Computed values

- ZrTa<sub>3</sub>Si<sub>8</sub> (Amm2): SevenNet-l3i5 (machine-learned potential) E<sub>f</sub> -0.48 eV atom⁻¹
- MgZn<sub>2</sub>O<sub>3</sub> (Cm): GGA-PBEsol E<sub>f</sub> -1.90 eV atom⁻¹
- CuCl (Fm-3m): GGA-PBEsol E<sub>f</sub> -0.27 eV atom⁻¹ [experiment: CuCl (zincblende, F-43m): formation enthalpy -134.7 kJ/mol, or -0.698 eV/atom (298 K)]
- Cu<sub>2</sub>OSe (P-6m2): GGA-PBEsol E<sub>f</sub> -0.09 eV atom⁻¹
- HfSiO4 (P2): GGA-PBEsol E<sub>f</sub> -3.03 eV atom⁻¹ [experiment: HfSiO4 (hafnon (zircon structure), I41/amd): formation enthalpy -2050.6 kJ/mol, or -3.5422 eV/atom (298 K, drop solution calorimetry)]
- Y<sub>2</sub>ScGaN<sub>4</sub> (Cm): r²SCAN E<sub>f</sub> -1.47 eV atom⁻¹
- tetragonal lead hafnium niobium oxide Pb2HfNbO6 (I4/m): SevenNet-l3i5 (machine-learned potential) E<sub>f</sub> -2.22 eV atom⁻¹
- PrV<sub>2</sub>CSb (Cmcm): GGA-PBE E<sub>f</sub> -0.28 eV atom⁻¹
- Er<sub>2</sub>Fe<sub>5</sub>Pb (Cmcm): GGA-PBE E<sub>f</sub> 0.01 eV atom⁻¹
- BaSr<sub>2</sub>Zr<sub>3</sub>O<sub>9</sub> (P-3m1): AM05 E<sub>f</sub> -3.45 eV atom⁻¹
- GeSi<sub>2</sub>N<sub>4</sub> (I-42d): LDA (remark: doubtful: it includes the strain energy of another functional's geometry) E<sub>f</sub> -0.98 eV atom⁻¹
- HfZr<sub>2</sub>TiO<sub>8</sub> (I-4): GGA-PBE (remark: doubtful: it includes the strain energy of another functional's geometry) E<sub>f</sub> -3.30 eV atom⁻¹
- BiSbTe3 (R3m): r²SCAN (remark: doubtful: it includes the strain energy of another functional's geometry) E<sub>f</sub> -0.18 eV atom⁻¹
- Mn6IrNiN2 (P4/mmm): LDA E<sub>f</sub> -0.34 eV atom⁻¹
- La2ScAlO6 (Fm-3m): GGA-PBE (remark: doubtful: it includes the strain energy of another functional's geometry) E<sub>f</sub> -3.29 eV atom⁻¹
- TlRbPb<sub>2</sub>I<sub>6</sub> (P4/mmm): GGA-PBE (remark: doubtful: it includes the strain energy of another functional's geometry) E<sub>f</sub> -0.85 eV atom⁻¹